{"formula": "CaHgAl2Br8", "sg": "R-3", "xc": "r²SCAN+rVV10", "quadrupole coupling size (Al) [MHz]": 6.91, "highest NQR line (Al) [MHz]": 2.07}
{"formula": "Cu1 Mn1 Te2", "sg": "P-4m2, No. 115", "xc": "r²SCAN+rVV10", "reflectance (450 nm) [%]": 26, "reflectance (550 nm) [%]": 23, "reflectance (633 nm) [%]": 14, "reflectance (650 nm) [%]": 12}
{"formula": "Ra2HOAt", "sg": "C2/m", "xc": "r²SCAN+rVV10", "electrons per atom (filled shells, O 2p)": 5.5, "band centre from the valence band top (filled shells, O 2p) [eV]": -0.68, "electrons per atom (filled shells, H 1s)": 1.7, "band centre from the valence band top (filled shells, H 1s) [eV]": -0.98, "electrons per atom (filled shells, At 6p)": 5.7, "band centre from the valence band top (filled shells, At 6p) [eV]": -1.84}
{"formula": "Ga2 Rh1", "sg": "Pnma, No. 62", "xc": "r²SCAN", "formation energy [eV per atom]": -0.58}